r2SCAN+rVV10 predicts that orthorhombic Be2 Hg1 S5 Zn2 in Cmc2_1 has a magnetic moment per atom of 0.00 μ_B/atom.